Calculated properties

compound  case  functional  remark  Et − Ev (+3/+2), a-In3GaZn2O8 [eV]
tungsten on the indium site near the interface of a-HfO2 on a-In3GaZn2O8  within non-crystalline In3GaZn2O8, 1.3 Å from interface no. 1  HISS  one site in one model; a metastable level in HSE06; the glass itself may hold the carrier; includes a wider rearrangement of the stack; the same calculation in HSE06 missed its lab check  2.85